crystal	symmetry	functional	heat of formation [eV per atom]
NaScRuH6	F-43m	SevenNet-0 (machine-learned potential)	-0.54